bare W(110), tris(cyclopentadienyl)lanthanum adsorbed on a full inhibitor layer of aniline (bound by aniline → C6H6N* + ½ H2; 2.7 per nm²), 1.48 nm² cell by transition-state theory on r2SCAN+rVV10 (remark: not checked against measurements; with estimated vibrations) => Arrhenius parameter E_a of molecular desorption at 250 °C 1.39 eV, log10(A_des / s⁻¹) for molecular desorption at 250 °C 19.6, base-10 logarithm of the rate constant for desorption of the intact molecule in s⁻¹ at 150 °C 3.0, base-10 logarithm of the rate constant for desorption of the intact molecule in s⁻¹ at 250 °C 6.2, base-10 logarithm of the rate constant for desorption of the intact molecule in s⁻¹ at 350 °C 8.3
clean Ru(0001), Co(CO)3(NO) adsorbed, 1.01 nm² periodic slab model by transition-state theory on r2SCAN+rVV10 => Arrhenius parameter E_a of molecular desorption at 250 °C 4.16 eV, log10(A_des / s⁻¹) for molecular desorption at 250 °C 20.1, base-10 logarithm of the rate constant for desorption of the intact molecule in s⁻¹ at 150 °C -29.6, base-10 logarithm of the rate constant for desorption of the intact molecule in s⁻¹ at 250 °C -20.0, base-10 logarithm of the rate constant for desorption of the intact molecule in s⁻¹ at 350 °C -13.6, base-10 logarithm of the rate constant for desorption of the intact molecule in s⁻¹ at 450 °C -9.0
hydroxylated monoclinic HfO2(-111) surface with 2.3 terminal and 2.3 bridging OH groups per nm², (cyclopentadienyl)tris(dimethylamido)hafnium adsorbed, 1.31 nm² periodic slab model by transition-state theory on optB88-vdW//r2SCAN+rVV10 (remark: not checked against measurements) => Arrhenius parameter E_a of molecular desorption at 250 °C 1.23 eV, base-10 logarithm of the rate constant for desorption of the intact molecule in s⁻¹ at 150 °C 7.4, base-10 logarithm of the rate constant for desorption of the intact molecule in s⁻¹ at 250 °C 10.2, base-10 logarithm of the rate constant for desorption of the intact molecule in s⁻¹ at 350 °C 12.1
bare TiN(100) surface, RuO4 adsorbed on a full inhibitor layer of hexanethiol (bound by HexSH → C6H13S* + ½ H2; 5.6 per nm²), 1.78 nm² periodic slab model by transition-state theory on r2SCAN+rVV10 (remark: not checked against measurements; with estimated vibrations) => Arrhenius parameter E_a of molecular desorption at 250 °C 0.46 eV, base-10 logarithm of the rate constant for desorption of the intact molecule in s⁻¹ at 150 °C 9.9, base-10 logarithm of the rate constant for desorption of the intact molecule in s⁻¹ at 250 °C 11.0, base-10 logarithm of the rate constant for desorption of the intact molecule in s⁻¹ at 350 °C 11.7
a-SiO2 (4.1 OH/nm²), bis(ethylcyclopentadienyl)ruthenium adsorbed on a full inhibitor layer of (dimethylamino)dimethyl(3,3,3-trifluoropropyl)silane (bound by SiMe2(C2H4CF3)(NMe2) + H* → SiC5H10F3* + C2H7N; 2.1 per nm²), 1.45 nm² periodic slab model by transition-state theory on rev-vdW-DF2//r2SCAN+rVV10 (remark: not checked against measurements; one patch of a glass that a learned potential made; the slab has a lower form; with estimated vibrations) => Arrhenius parameter E_a of molecular desorption at 250 °C 0.57 eV, base-10 logarithm of the rate constant for desorption of the intact molecule in s⁻¹ at 150 °C 11.5, base-10 logarithm of the rate constant for desorption of the intact molecule in s⁻¹ at 250 °C 12.8
amorphous Si3N4 with surface densities of 4.3 NH2 and 4.3 NH per nm², bis(1-dimethylamino-2-propoxo)nickel adsorbed, 2.33 nm² periodic slab model by transition-state theory on HSE06-D3(BJ)//r2SCAN+rVV10 (remark: not checked against measurements; a lower, reacted state exists; one patch of a glass that a learned potential made; the slab has a lower form) => Arrhenius parameter E_a of molecular desorption at 250 °C 1.19 eV, base-10 logarithm of the rate constant for desorption of the intact molecule in s⁻¹ at 150 °C 4.5, base-10 logarithm of the rate constant for desorption of the intact molecule in s⁻¹ at 250 °C 7.3, base-10 logarithm of the rate constant for desorption of the intact molecule in s⁻¹ at 350 °C 9.1, base-10 logarithm of the rate constant for desorption of the intact molecule in s⁻¹ at 450 °C 10.4
clean Cu(111), bis(ethylcyclopentadienyl)ruthenium adsorbed on a full inhibitor layer of 1,2-ethanedithiol (bound by ethanedithiol → C2H5S2* + ½ H2; 6.1 per nm²), 1.48 nm² periodic slab model by transition-state theory on r2SCAN+rVV10 (remark: not checked against measurements; with estimated vibrations) => Arrhenius parameter E_a of molecular desorption at 250 °C 0.63 eV, log10(A_des / s⁻¹) for molecular desorption at 250 °C 18.2, base-10 logarithm of the rate constant for desorption of the intact molecule in s⁻¹ at 150 °C 10.7, base-10 logarithm of the rate constant for desorption of the intact molecule in s⁻¹ at 250 °C 12.2
dimerized Si(100)-(2×1) slab bearing one OH per dimer along one side of the row and one H per dimer along the other, methoxo(methyl)bis(methylcyclopentadienyl)hafnium adsorbed, 1.18 nm² periodic slab model by transition-state theory on HSE06-D3(BJ)//r2SCAN+rVV10 (remark: not checked against measurements) => Arrhenius parameter E_a of molecular desorption at 250 °C 1.00 eV, base-10 logarithm of the rate constant for desorption of the intact molecule in s⁻¹ at 150 °C 8.2, base-10 logarithm of the rate constant for desorption of the intact molecule in s⁻¹ at 250 °C 10.5, base-10 logarithm of the rate constant for desorption of the intact molecule in s⁻¹ at 350 °C 12.0, base-10 logarithm of the rate constant for desorption of the intact molecule in s⁻¹ at 450 °C 13.1